First-principles data

ordered Sr0.5Ca0.5Sn3 (R-3m, #166) by r2SCAN → interband ε2 (3 eV) 10, interband ε2 (5 eV) 5.3
1T-titanium diselenide (P-3m1, #164) by r2SCAN+rVV10 → interband ε2 (0.5 eV) 3.1, interband ε2 (0.75 eV) 13, interband ε2 (1 eV) 14, interband ε2 (1.25 eV) 17, interband ε2 (1.5 eV) 23, interband ε2 (2 eV) 9.3
NiRhPt2 (Cmmm, #65) by r2SCAN → interband ε2 (0.5 eV) 139, interband ε2 (0.75 eV) 69, interband ε2 (1 eV) 45, interband ε2 (1.25 eV) 37, interband ε2 (1.5 eV) 35, interband ε2 (2 eV) 24
Ti3Ni4P4 (Pm, #6) by r2SCAN → interband ε2 (0.5 eV) 33, interband ε2 (0.75 eV) 44, interband ε2 (1 eV) 36, interband ε2 (1.25 eV) 29, interband ε2 (1.5 eV) 28, interband ε2 (2 eV) 22